DFT results

Calculations on a Si dopant on a B site in BN (F-43m) (net charge +1 e) with PBEsol (partly with r2SCAN force constants) + T-matrix (remark: not checked against measurements; the defect's scattering is probably a little low; a weak resonance can come from the cell's size) yield a resonant phonon-scattering frequency of 12 THz.
With DD-PBE0, we obtain for O vacancy in low-density a-InGaZnO4 (density 5.53 g/cm³) (structure 5, 168 atoms per cell, EF = EC, μ = ½E(O2)) (remark: a learned potential made the glass; not checked against measurements; corrected for the glass's own relaxation) a lowest formation energy plus long-range migration barrier (charge +2) of 4.94 eV.
Calculations on intermetallic Y5Pd2In4 (Pbam) (relaxed using the r2SCAN functional, c the shortest axis and b the longest) with LAK yield a ballistic conductance per area (across the (001) plane) of 0.387 ×10¹⁵ S/m², a ballistic conductance per area (across the (100) plane) of 0.264 ×10¹⁵ S/m², a ballistic conductance per area (across the (010) plane) of 0.193 ×10¹⁵ S/m², a ballistic conductance per area (across the (110) plane) of 0.257 ×10¹⁵ S/m², a ballistic conductance per area (across the (101) plane) of 0.391 ×10¹⁵ S/m² and a ballistic conductance per area (across the (011) plane) of 0.385 ×10¹⁵ S/m².
With ωB97X-D3(BJ), we obtain for the transition state of the gas-phase protolysis Pt(CH3)2(cod) + HI → Pt(CH3)(cod)I + CH4 (singlet path; cod: 1,5-cyclooctadiene) a Pt-C distance (breaking bond) of 2.18 Å, a Pt-C Mayer bond order (breaking bond) of 0.64, a H-I distance (breaking bond) of 1.95 Å, a H-I Mayer bond order (breaking bond) of 0.52, a Pt-I distance (forming bond) of 3.36 Å and a Pt-I Mayer bond order (forming bond) of 0.18.